Compound & Space group & System & Theory & Remark & Result & observed \\
\hline
Heusler YCu2In & Fm-3m & (110) surface, 4.6 Å film & LDA & doubtful: it includes the strain energy of another functional's geometry & surface energy 1.66 J m⁻² & - \\
NaRb$_2$AsF$_6$ & No. 225 & neutral As monovacancy, 40-atom simulation cell & HSE06 & - & calculated largest gap near E$_F$ 2.805 eV; calculated energy gap between occupied and unoccupied states 1.811 eV; total spin magnetic moment of the cell 1 μ_B; largest local spin magnetic moment μ$_{spin}$ 0.289 μ_B & - \\
Zn3N2 & Ia-3 & - & HSE06 & - & calculated largest gap near E$_F$ 0.938 eV; calculated energy gap between occupied and unoccupied states 0.938 eV & Zn3N2 (Ia-3): optical gap = 1.52 eV (film, direct transition assumed, optical absorption) \\
hafnium titanium nitride HfTiN$_2$ & No. 160 & - & r2SCAN & - & density of states within about 0.4 eV of the Fermi energy 0.367 states/eV per atom & - \\
zirconium sulfide Zr$_5$S$_2$ & No. 15 & (001) slab, 12.7 Å thick film & PBEsol & - & E$_{vac}$ − E$_F$ 3.53 eV & - \\
Si$_{11}$C$_3$ & No. 8 & Sb replacing Si (site 7 of 11), 1 of 33 replaced & HSE06 & doubtful: it includes the strain energy of another functional's geometry & ΔE$_{sub}$ 1.59 eV & - \\
Sc-Rh-In compound Sc$_2$RhIn$_8$ & No. 123 & neutral interstitial In, 33-atom simulation cell & r2SCAN & - & density of states within about 0.4 eV of the Fermi energy 0.401 states/eV per atom & - \\
Mg4CeNdSi4 & I4/mmm & - & PBEsol & - & formation enthalpy -0.44 eV per atom & - \\
thallium copper tin selenide Tl$_2$Cu$_2$SnSe$_4$ & No. 42 & (110) slab, 12.0 Å thick film & PBEsol & - & conduction band minimum below the vacuum level 4.57 eV & - \\
PdNi5Se8 & I-4m2 & neutral Se interstitial, 28-atom cell, from the pure elements & SevenNet-0 (machine-learned potential) & - & formation enthalpy 1.99 eV & - \\
BaRh2In & P63/mmc & (10-10) surface, 12.0 Å film & HISS & doubtful: it includes the strain energy of another functional's geometry & surface energy 1.09 J m⁻² & - \\
Zn$_2$CdSeTe$_2$ & No. 119 & neutral Se monovacancy, 30-atom simulation cell, with respect to the elemental phases & WC & doubtful: it includes the strain energy of another functional's geometry & formation enthalpy 3.40 eV & - \\
BaCaCoNaN & Imma & - & HSE06 & - & V/N 22.3 Å3/atom & - \\
copper aluminum oxide CuAl$_2$O$_4$ & No. 227 & - & LDA & - & density of states within about 0.4 eV of the Fermi energy 0.527 states/eV per atom; spin polarization near the Fermi level -55.90 %; largest local spin magnetic moment μ$_{spin}$ 0.621 μ_B & - \\
Sc$_6$As$_2$Te$_3$Se & No. 2 & P replacing Te (site 1 of 2), 1 of 9 replaced & r2SCAN & - & a 3.984 Å; length of lattice vector b 8.054 Å; lattice parameter c 8.941 Å; ⟨d⟩ from the doped site to its 6 NNs 2.650 Å; ΔV$_{atom}$/V$_{atom}$ -1.325 % & - \\
Hf6Ir5Rh & P-1 & - & r2SCAN & - & density of states within about 0.4 eV of the Fermi energy 0.444 states/eV per atom & - \\